DFT results

RbK3ZnO3 in P1
functional: DFT (r2SCAN)
cell volume per atom: 21.0 Å3/atom

Sr<sub>3</sub>MnN<sub>3</sub>H in #11
functional: DFT (r2SCAN)
heat of formation: -0.90 eV atom⁻¹

LiCrPO<sub>4</sub> in #62
functional: hybrid DFT (HSE06)
computed energy gap: 3.76 eV

TiNbIr<sub>3</sub>Zn in #129
functional: DFT (r2SCAN)
cell volume per atom: 14.7 Å3/atom